DFT results

r2SCAN+rVV10 predicts that an S atom (bonded to 2 C, and to Ti of the surface) of intact adsorbed thiophene on bare anatase TiO2(101) (coverage 0.86 per nm²) has an internuclear distance of the sulfur-carbon bond of 1.72 Å, an interatomic distance of the S-Ti bond (adsorbate to substrate) of 2.88 Å and a z coordinate relative to the highest non-hydrogen atom of the slab without adsorbate of 2.0 Å.